First-principles data

Task: estimate the r²SCAN+rVV10 result for HNEtMe adsorbed on bare monoclinic ZrO2(-111) (molecular adsorbate, areal density 0.75 nm⁻²).
Answer: adsorption energy (negative if bound) -1.58 eV

Task: estimate the DD-r²SCAN result for a vacancy on the Ti sublattice in anatase TiO₂ (lowest-energy structure taken separately for each charge) (remark: a doubtful state; not checked against measurements).
Answer: relaxation volume (charge 0) 6.7 Å³

Q: What does HSE06 on r²SCAN geometries give for a Ga atom (bonded to 4 O at 1.81 to 1.92 Å) in amorphous In-Ga-Zn-O (In:Ga:Zn = 1:4:1) (defect-free quenched configuration #2) (remark: such values missed their lab check; a learned potential made the glass)?
A: The quadrupole coupling C_Q of ⁷¹Ga is 20.4 MHz.

Q: What does r²SCAN + defect scattering theory give for Ni on Ru's site in RuAl (Pm-3m) (remark: not checked against measurements)?
A: The residual resistivity in the dilute limit is 1.92 μΩ cm per at.%.